Computed values

fluorinated monoclinic HfO$_{2}$($\bar{1}$11) surface with 18.3 F atoms per nm², recoil ejection of HfF from the surface, kick 25° from the outward normal at a random open azimuth to the group HfF as a whole, which has 3 Hf-O and 4 Hf-F bonds to the surface and whose Hf lies 1.78 Å below the highest atom, 1.31 nm² cell at 0 K, one trajectory after a recoil of 13.0 eV, the departing fragment being the kicked atoms with any ligands that hung on them, less any that have broken away by r2SCAN molecular dynamics (remark: may be off, as the trajectory didn't conserve energy well) => m$_{sph}$ of the departing fragment at t = 183.6 fs 0.00 μB, m$_{sph}$ of the departing fragment at t = 226.28 fs 0.00 μB, m$_{sph}$ of the departing fragment at t = 308.32 fs 0.00 μB, m$_{sph}$ of the departing fragment at t = 386.67 fs 0.00 μB